Simulation summary

a single Co adatom on Cu(111) with Pb in a quarter of its top layer; transition-state theory on r2SCAN+rVV10 (remark: not checked against measurements; the added element's arrangement is assumed); site-to-site jump frequency per path along the easiest direction at 25 °C 310 s⁻¹; site-to-site jump frequency per path along the easiest direction at 100 °C 31000 s⁻¹; site-to-site jump frequency per path along the easiest direction at 250 °C 6.1e+06 s⁻¹; site-to-site jump frequency per path along the easiest direction at 400 °C 1.1e+08 s⁻¹